Q: What does PBEsol on HSE06 geometries give for substitutional cobalt on the silicon site in sinoite (disilicon dinitride oxide) (charge 0, spin 5/2, about C1 symmetry, nucleus: Co with 1 O at 1.78 Å and 3 N at 1.81 to 1.84 Å, part of the defect and with the most spin) (remark: not checked against measurements)?
A: The ⁵⁹Co NQCC is 29.6 MHz.

Q: What does PBEsol on HSE06 geometries give for substitutional cobalt on the magnesium site in magnesium oxide (charge +2, spin 1/2, about D3d symmetry, nucleus: Co with 6 O at 1.92 Å, part of the defect and with the most spin) (remark: not checked against measurements; a mean over unlike nuclei or directions; another electronic state than HSE06's)?
A: The ⁵⁹Co NQCC is -46.2 MHz.